Simulation summary

* Hf2Ti2Te5SSe2 (P1, #1): rev-vdW-DF2 density 6.686 g/cm³, mean distance to the nearest neighbour 2.639 Å, lattice constant a 7.432 Å, lattice constant b 7.451 Å, lattice constant c 7.493 Å, mean distance from S to its 3 nearest neighbours 2.474 Å
* Li4Ti4Pt4AlGa3 (I4mm, #107): r2SCAN density 8.519 g/cm³, mean distance to the nearest neighbour 2.622 Å, lattice constant a 6.528 Å, lattice constant c 11.30 Å, mean distance from Ga to its 10 nearest neighbours 2.733 Å, mean distance from Al to its 10 nearest neighbours 2.730 Å
* Rb3TiCl6 (R-3, #148): HSE06 density 2.613 g/cm³, mean distance to the nearest neighbour 2.698 Å, lattice constant a 7.947 Å, lattice constant c 18.02 Å, mean distance from Rb to its 6 nearest neighbours 3.333 Å
* ordered FrCl0.4I0.6 (C2/m, #12): HSE06 density 4.673 g/cm³, mean distance to the nearest neighbour 3.733 Å, lattice constant a 17.87 Å, lattice constant b 5.399 Å, lattice constant c 13.29 Å, β of the conventional cell 119.7 °
* Al2Ge2O7 (Fd-3m, #227): HSE06 density 5.133 g/cm³, mean distance to the nearest neighbour 1.888 Å, lattice constant a 9.304 Å, mean distance from Al to its 2 nearest neighbours 2.014 Å
* Sr3Au6Zn3AlGa2 (F222, #22): r2SCAN density 9.289 g/cm³, mean distance to the nearest neighbour 2.748 Å, lattice constant a 6.186 Å, lattice constant b 11.33 Å, lattice constant c 18.44 Å, mean distance from Ga to its 4 nearest neighbours 2.620 Å
* La2Cu3Pd3Ni4 (Cmmm, #65): r2SCAN density 8.982 g/cm³, mean distance to the nearest neighbour 2.582 Å, lattice constant a 5.184 Å, lattice constant b 8.843 Å, lattice constant c 8.247 Å, mean distance from Pd to its 8 nearest neighbours 2.563 Å
* La4Ag3AuSi4 (Imm2): r2SCAN density 6.973 g/cm³, mean distance to the nearest neighbour 2.800 Å, lattice constant a 4.449 Å, lattice constant b 16.52 Å, lattice constant c 7.704 Å, mean distance from Au to its 3 nearest neighbours 2.556 Å
* GaIn4BP6 (Cm, #8): HSE06 density 4.563 g/cm³, mean distance to the nearest neighbour 2.315 Å, lattice constant a 20.66 Å, lattice constant b 3.925 Å, lattice constant c 6.512 Å, β of the conventional cell 90.09 °
* Ga4Al2N3AsP2 (R3, #146): r2SCAN density 4.535 g/cm³, mean distance to the nearest neighbour 2.074 Å, lattice constant a 6.072 Å, lattice constant c 17.61 Å, mean distance from P to its 4 nearest neighbours 2.282 Å, mean distance from As to its 4 nearest neighbours 2.337 Å
* Ba4Cd2AsP3 (Cm, #8): HSE06 density 5.016 g/cm³, mean distance to the nearest neighbour 2.929 Å, lattice constant a 14.96 Å, lattice constant b 6.590 Å, lattice constant c 7.162 Å, β of the conventional cell 118.0 °
* MnV2Co4Ga (I4mm, #107): r2SCAN density 8.133 g/cm³, mean distance to the nearest neighbour 2.459 Å, mean distance from Mn to its 8 nearest neighbours 2.476 Å, mean distance from V to its 8 nearest neighbours 2.484 Å
* Al2SeSTe (Cc, #9): r2SCAN density 3.567 g/cm³, mean distance to the nearest neighbour 2.371 Å, lattice constant a 10.22 Å, lattice constant b 10.17 Å, lattice constant c 7.194 Å, β of the conventional cell 133.2 °
* Ta2CuPtPd12 (I4/mmm, #139): r2SCAN density 13.20 g/cm³, mean distance to the nearest neighbour 2.723 Å, lattice constant a 7.866 Å, lattice constant c 7.717 Å, mean distance from Ta to its 12 nearest neighbours 2.752 Å
* BaSrCu3O5 (Amm2, #38): r2SCAN density 5.825 g/cm³, mean distance to the nearest neighbour 2.060 Å, lattice constant a 3.664 Å, lattice constant b 3.963 Å, lattice constant c 19.46 Å, mean distance from Sr to its 8 nearest neighbours 2.676 Å
* Ti8Pb3SiN4 (R-3m, #166): r2SCAN density 7.710 g/cm³, mean distance to the nearest neighbour 2.308 Å, lattice constant a 6.365 Å, lattice constant c 20.05 Å, mean distance from Pb to its 12 nearest neighbours 3.079 Å, mean distance from Si to its 12 nearest neighbours 3.063 Å